{"compound": "C5Ti4W4", "space_group": "R3m", "system": "B_C (site 2 of 3), 1 in 10", "method": "DFT (LDA)", "electronic density of states near the Fermi level (within about 0.4 eV) [states/eV per atom]": 0.460}
{"compound": "I6Na2Te", "space_group": "R-3", "method": "PBEsol+D3", "average volume per atom [A^3/atom]": 35.8}
{"compound": "AlCuGa2Sr(100) slab", "space_group": "I-4m2", "system": "4.2 Å film", "method": "DFT-r2SCAN", "electronic density of states near the Fermi level (within about 0.2 eV) [states/eV per atom]": 0.536}
{"compound": "stannite Cu2CdSnSe4", "space_group": "I-42m", "system": "Fe substituting for Sn, 1 in 4", "method": "DFT-r2SCAN", "total spin moment per cell [μB]": 4, "maximum site-projected spin moment [μB]": 3.589}
{"compound": "AlB3Ga3N7", "space_group": "R3m", "method": "DFT-PBEsol", "formation energy per atom [eV/atom]": -0.66}
{"compound": "AlAs3In2(10-10) slab", "space_group": "P-3m1", "system": "6.8 Å film", "method": "DFT-HSE06", "electronic density of states near the Fermi level (within about 0.2 eV) [states/eV per atom]": 0.126}
{"compound": "In2Mg5Zn", "space_group": "C2/m", "method": "r²SCAN+rVV10", "electronic density of states near the Fermi level (within about 0.4 eV) [states/eV per atom]": 0.355}
{"compound": "FeSi2", "space_group": "P4/mmm", "method": "optB86b-vdW", "electronic density of states near the Fermi level (within about 0.4 eV) [states/eV per atom]": 0.423}